rev-vdW-DF2//r²SCAN+rVV10 predicts that the reaction Mo(CO)6 → Mo(CO)5* + CO* at a full inhibitor layer of butanethiol (bound by BuSH → C4H9S* + ½ H2; 5.9 per nm²), less one molecule per cell, on clean Mo(110) (in-plane cell area 1.54 nm²) (remark: not checked against measurements; the inhibitors move aside, over an unknown barrier) has a ΔE, separated reactants → adsorbed products of -1.16 eV.
DFT-r2SCAN gives an In atom (bonded to 5 O; 3.00 Å from the defect) at interstitial H (charge -1; as a hydroxyl; nearest metals Ga at 2.4 Å, Zn at 2.6 Å, In at 3.0 Å, Ga at 3.1 Å and Zn at 3.3 Å) in amorphous In-Ga-Zn oxide (In:Ga:Zn = 1:3:2) (remark: such values missed their lab check, which had only other elements; a learned potential made the glass; metals trap two of the electrons, and in HSE06 such forms are almost never as stable as charge +1; includes a lasting rearrangement of the glass) a C_Q(¹¹⁵In) of -344 MHz and a quadrupolar asymmetry of 0.58.
DFT-r2SCAN gives the F_O defect in a-In-Ga-Zn-O with a cation ratio of In:Ga:Zn = 3:1:2 (O site with d(O–Ga) = 1.95 Å and d(O–In) = 2.08, 2.19, 2.27 Å in the defect-free cell) (remark: a learned potential made the glass; not checked against measurements; one site in one model; in a larger cell the conduction band may take its electrons) an E_CBM - E(+/−) of -0.44 eV.
LDA on r²SCAN+rVV10 geometries gives a freestanding (101)-oriented HfO2 thin film 8 cation layers thick, cut from the ferroelectric orthorhombic Pca2_1 phase (substitutional N (positive side) and F (negative side) on O sites, 1 of each per 36 Å², polar c-axis) (remark: not checked against measurements) a γ_surf (mean of both faces, relative to the crystal and free HF and NH3 and H2O at 0 K) of 2.13 J/m2, an energy relative to the bulk monoclinic (P21/c) phase and free HF and NH3 and H2O at 0 K of 654.2 meV per cation, an E_rel of the parent crystal (reference: bulk monoclinic P21/c) of 48.6 meV per cation, an energy change from the bare film (per pair of charges put on the faces, taking up HF and NH3 and giving off H2O, negative if favorable) of -0.334 eV and a difference in vacuum energy level, positively poled face minus negatively poled face of -0.71 eV.
PBEsol on r²SCAN+rVV10 geometries predicts that perovskite SrTiO3 with 1 La for Sr and 1 Li for Sr in 4 formula units (lowest arrangement found, stress-free, space group Cm, pseudocubic axes a ≤ b ≤ c) (remark: not checked against measurements) has a mean Born effective charge Z*aa of O of -3.06 e, a mean Born effective charge Z*bb of O of -2.94 e and an average Born effective charge of O along the c axis of -2.91 e.
ωB97X-D3(BJ) predicts that the transition state of the gas-phase reaction Hf(CH3O)(MeCp)2(CH3) + Si(NH2)4 → Hf(MeCp)2(CH3)(NH2) + Si(NH2)3(OCH3) (singlet path, step 2 of 2; second reactant: a molecular model of an amino group; surface modeled: silicon nitride) has a modulus of the imaginary frequency ω‡ of 125 cm⁻¹ and a Σq_Hirshfeld (atoms of reactant 1) of 0.09 e.
r²SCAN ΔSCF on r²SCAN+rVV10 geometries predicts that a C atom (bonded to 3 H and C; one of 2 alike) of intact adsorbed iPrOH on amorphous Al2O3 surface with OH at an areal density of 7.2 nm⁻² (surface coverage 0.90 nm⁻²) (remark: not checked against measurements; one small patch, and a learned potential made the glass; the surface is metastable, as it has a lower form) has a core-level C 1s binding-energy shift (relative to C bonded to 3 H and C in gaseous iPrOH) of 0.14 eV, an initial-state part of the C 1s shift (relative to C bonded to 3 H and C in gaseous iPrOH) of 1.03 eV and a final-state (screening) part of the C 1s shift (relative to C bonded to 3 H and C in gaseous iPrOH) of -0.89 eV.
r²SCAN + T-matrix and Boltzmann transport predicts that the nitrogen monovacancy (V_N) in wurtzite AlN (direction-averaged, q = +3, n_def = 1e20 cm⁻³, carrier-phonon scattering not included) (remark: this method missed its lab check on dopants that give free carriers; the defect's scattering is probably a little low; a lower structure may have been missed; this charge state may not be the stable one) has a lattice contribution to thermal conductivity at room temperature including boundary scattering with Lb = 20 nm of 25.0 W m⁻¹ K⁻¹, a lattice contribution to thermal conductivity at room temperature including boundary scattering with Lb = 100 nm of 48.3 W m⁻¹ K⁻¹ and a lattice contribution to thermal conductivity at room temperature including boundary scattering with Lb = 1000 nm of 82.4 W m⁻¹ K⁻¹.
PBEsol with a finer k-mesh on r²SCAN+rVV10 geometries predicts that a ferroelectric Pca2_1 Hf0.5Zr0.5O2(001) film sandwiched between Ir(110) electrodes under short-circuit conditions (8 cation layers thick, ordered alloy, fcc Ir strained to match the film, abrupt interfaces, single domain, polarization relative to cubic fluorite) (remark: the same calculation in HSE06 missed its lab check) has an electron Schottky barrier height with polarization pointing away from the interface of 1.97 eV, an electron injection barrier at the electrode to which the polarization points of 2.06 eV, a hole barrier Φh at the interface with negative bound polarization charge of 2.07 eV and a hole Schottky barrier height with polarization pointing toward the interface of 1.98 eV.
transition-state theory on r²SCAN+rVV10 with PBEsol's prefactor predicts that a single Ru adatom on 1 ML pseudomorphic Co/Cu(111) (remark: not checked against measurements; the search for paths was incomplete; the added element's arrangement is assumed; only a scale, as the barrier is under 3 kT) has a hopping rate per path in the easiest direction at 25 °C of 3.8e+11 s⁻¹, a hopping rate per path in the easiest direction at 100 °C of 5.4e+11 s⁻¹, a hopping rate per path in the easiest direction at 250 °C of 8e+11 s⁻¹ and a hopping rate per path in the easiest direction at 400 °C of 1e+12 s⁻¹.
r²SCAN-D4//ωB97X-D3(BJ) gives the gas-phase dissociative electron attachment e⁻ + As(NMe2)3 → As(NMe2)2⁻ + NMe2 (remark: not checked against measurements) a thermochemical threshold at 0 K of 1.39 eV.
rev-vdW-DF2 gives Ir(111) with adsorbed BF3 and no other surface species or termination layer (adsorbed as the whole molecule, 0.98 per square nanometre) (remark: the same calculation in r2SCAN+rVV10 missed its lab check) an E_ads (negative for stable adsorption) of -0.20 eV.
harmonic transition-state theory on r²SCAN+rVV10//rev-vdW-DF2 predicts that the surface reaction CH2CCHCCH_ads → CH2CCHC_ads + CH_ads at the Al-terminated (001) surface of θ-CuAl2 (remark: the same calculation in rev-vdW-DF2 missed its lab check on barriers; the surface itself rearranges) has a 300 °C reverse rate constant per site at unit coverages, log10(k/s⁻¹) of 0.5.
PBEsol + a wind-force scattering model predicts that the vacancy-mediated jump of one Al solute atom into an adjacent vacant Nb site in Nb (Im-3m) (jump vector (0.5, 0.5, 0.5) in fractional coordinates, jump length 2.86 Å) (remark: the same calculation in r2SCAN missed its lab check; its sign is often wrong in transition metals) has a wind effective charge–resistivity product K for current along the hop direction (negative if the atom is pushed with the electrons) of 63 μΩ·cm.
r²SCAN on r²SCAN+rVV10 geometries gives a C atom (bonded to O, and to Ti of the surface) of intact adsorbed CO on clean (100) surface of TiN (surface coverage 0.86 nm⁻²) a C Bader charge (ground state) of 0.86 e, a QTAIM charge of C in the presence of the core hole, including the hole's charge of 0.16 e and a ΔN_Bader of the adsorbate (core-hole state minus ground state, overestimates charge transfer) of 1.18.
r²SCAN + T-matrix and Boltzmann transport gives a substitutional Ca impurity at the Si site in zinc blende Ge0.5Si0.5 (F-43m) (ordered cell, q = 0, Ca relaxed off-site, n_def = 1e20 cm⁻³) (remark: this method missed its lab check; rough, as its electronic state depends on the k-points; the real, disordered material conducts heat much less well; rough, as an atom is too loosely held to be harmonic; sensitive to a small gap between the defect's levels) a lattice thermal conductivity κL at 200 K of 38.0 W m⁻¹ K⁻¹, a lattice thermal conductivity κL at 400 K of 23.6 W m⁻¹ K⁻¹ and a lattice thermal conductivity κL at 600 K of 18.6 W m⁻¹ K⁻¹.
ωB97M-V//ωB97X-D3(BJ) predicts that MoF6 + N2H4 → Mo(NH2NH)F5 + HF (gas-phase protonolysis) (remark: this method missed its lab check on activation energies) has an activation enthalpy ΔH‡ at 298 K for the singlet pathway from isolated reactants of 29.1 kJ/mol.
rev-vdW-DF2 gives one Y atom on free-standing monolayer 1H-TaS2 with two S vacancies, one in each face and as close as they can be (where it lands, in a periodic sheet of 46 atoms) an electron work function at the surface on the atom's side of 4.94 eV.
r²SCAN + harmonic transition-state theory predicts that an added hydrogen atom in amorphous Ti60Ni40 (averaged over cells, tunneling neglected) (remark: this method missed its lab check on diffusion barriers; for H in metallic glasses such barriers are mostly above the measured ones; a learned potential made the glass; may be off by several orders of magnitude) has a diffusion coefficient at 25 °C as log₁₀(D/(m²/s)) of -16.6, a diffusion coefficient at 100 °C as log₁₀(D/(m²/s)) of -14.6 and a diffusion coefficient at 400 °C as log₁₀(D/(m²/s)) of -10.9.
ωB97M-V/SMD//B3LYP-D4 predicts that the intermediate in the aqueous cleavage of the In-O bond of In(OH)2(H2O)-OIn(OH)2(H2O) (a cluster model of In2O3) by HF with H3O⁺ (3 further explicit waters, etchant at 1 mol/L, its parts already together, a path on which the metal first binds the new group; at this point: with the bond whole and a new group other than water on the metal) has a WBI(In–O_leaving) of 0.38, a q_IAO(central In) of 1.64 e, an IAO atomic charge on the departing O atom of -0.90 e and an In-F Wiberg bond order (new bond) of 0.46.
RPBE on rescaled r²SCAN geometries predicts that a free-standing [010] nanowire (d = 0.75 nm) of RhSi (Pnma) (modeled as a periodic Rh5Si5 cell of 10 atoms) (remark: functionals differ widely on its moments; its moments gain little, and may vanish with more k-points) has a N(EF) of 0.676 states/(eV atom).
scalar-relativistic r²SCAN gives an isolated neutral Mg–Sc atom pair (unrestricted formalism, lowest electronic state obtained) (remark: spin-contaminated, so the true ground state's may differ) a number of excess majority-spin electrons at a distance of 1.8 Å of 1 and a number of excess majority-spin electrons at a distance of 2 Å of 1.
optB88-vdW//rev-vdW-DF2 predicts that Zn adlayer on the Rh(111) surface (slab cell with a surface area of 1.01 nm²) (remark: not checked against measurements) has an average chemisorption or physisorption energy per adsorbate at 1.0 per nm², negative if bound of -1.65 eV, an average chemisorption or physisorption energy per adsorbate at 15.9 per nm², negative if bound of -1.86 eV and an average chemisorption or physisorption energy per adsorbate at 18.9 per nm², negative if bound of -1.55 eV.
HSE06+rVV10 on r²SCAN+rVV10 geometries gives single Nb atom on free-standing monolayer 1H-MoS2 with a V_MoS6 vacancy complex (one Mo and its six S neighbours missing) (remark: the same calculation in r2SCAN+rVV10 missed its lab check; includes a lasting relaxation of the sheet; the empty opening is metastable) an Eb at the lowest-energy site, relative to the free atom (positive = bound) of 8.04 eV, a transition-state energy for penetration relative to the free atom of -7.60 eV, an energy at the global minimum site vs. adatom on the pristine sheet of -5.35 eV and a ΔETS for passing through the sheet (ref. adatom on pristine sheet) of -4.92 eV.
r²SCAN-D4//ωB97X-D3(BJ) predicts that BCl3 + CH3OH → BCl2OCH3 + HCl (gas-phase protonolysis) (remark: the same calculation in ωB97M-V missed its lab check on activation energies) has an activation enthalpy ΔH‡ at 298 K for the singlet pathway from isolated reactants of 7.7 kJ/mol.
RPBE//r²SCAN+rVV10 predicts that the ligand transfer F* + AlCl(CH3)2 → Cl* + AlF(CH3)2, which hands Cl to a top Si atom (originally bonded to 3 O and 1 F) on a-SiO2 surface, F surface density 4.1 nm⁻² (1.45 nm² slab cell) (remark: not checked against measurements; one patch of a glass that a learned potential made) has an adsorption energy of the reactant in the initial state, negative when bound of 0.12 eV and an energy of reaction between the separated reactants and the separated products of 0.31 eV.
HSE06 on r²SCAN geometries gives an O atom (bonded to 1 In and 2 Zn at 1.89 to 2.04 Å) in amorphous mixed oxide of indium, gallium and zinc in the atomic proportions 4:2:3 (pristine structure from quench run 2) (remark: such values missed their lab check; a learned potential made the glass) a nuclear quadrupole coupling constant C_Q of ¹⁷O of 4.11 MHz.
r²SCAN+rVV10 gives O3 adsorbate on a clean MgO(100) substrate (adsorbed as the whole molecule, 0.71 per square nanometre) (remark: the gap nearly closes, so it's sensitive to the cell and method) an E_ads (negative for stable adsorption) of -0.92 eV.
binary-encounter-Bethe (BEB) theory on Hartree-Fock orbitals with an ωB97M-V threshold gives gaseous ZrEtCl (name: chloro(ethyl)zirconium) (remark: not checked against measurements; Hartree-Fock's electronic state may differ from DFT's; a ground state's spin is unsure) an electron-impact total ionization cross section (TICS) at 8 eV of 0.435 Å², an electron-impact total ionization cross section (TICS) at 10 eV of 1.08 Å², an electron-impact total ionization cross section (TICS) at 12 eV of 1.92 Å², an electron-impact total ionization cross section (TICS) at 15 eV of 3.78 Å², an electron-impact total ionization cross section (TICS) at 20 eV of 6.96 Å² and an electron-impact total ionization cross section (TICS) at 30 eV of 10.9 Å².
r²SCAN with HSE06 band edges gives a substitutional O dopant in cubic diamond (C) (under the most favourable growth conditions for the dopant, Δμ_O = -2.1 eV and Δμ_C = 0.12 eV relative to the elemental phases) (remark: an unsure finite-size correction; not checked against measurements) a formation energy (charge -2, Fermi level at VBM) of 16.57 eV.
r²SCAN on HSE06 geometries predicts that a defect pair of a substitutional Cu impurity at the Zn site and a Zn vacancy defect in wurtzite ZnO (charge -2, spin 1/2, about Cs symmetry, nucleus: Cu with 4 O at 1.82 to 2.08 Å, part of the defect and with the most spin) (remark: not checked against measurements) has a ⁶³Cu quadrupole coupling constant CQ of -77.5 MHz.
DFT-r2SCAN gives an O atom (bonded to 4 Zn; 3.47 Å from the defect) at interstitial H (charge +1; as a hydroxyl; nearest metals Zn at 2.4 Å, Zn at 2.5 Å, Zn at 2.6 Å, Zn at 2.6 Å and Zn at 2.7 Å) in In-Zn-O in the amorphous phase (In:Zn at. ratio 1:5) (remark: not checked against measurements; a learned potential made the glass; includes a lasting rearrangement of the glass; without the cell's charged background, about 0.2 eV higher per unit of positive charge; with the core hole its sign may differ) an initial-state O 1s core-level shift (CLS) from the mean O binding energy in the defect-free film of -0.01 eV and an O 1s binding energy shift in the initial-state approximation, relative to the same atom without the defect of 0.34 eV.